formula & system & theory & d_min(Rh–N), q = +1 [Å] & Rh displacement from the ideal lattice site, charge state +1 [Å] & d_min(Rh–N), q = 0 [Å] & Rh displacement from the ideal lattice site, charge state 0 [Å] & d_min(Rh–N), q = -1 [Å] & Rh displacement from the ideal lattice site, charge state -1 [Å] \\
\hline
β-Si₃N₄ & Rh(Si) center & DD-RSH-CAM & 1.79 & 0.21 & 1.84 & 0.30 & 1.91 & 0.24 \\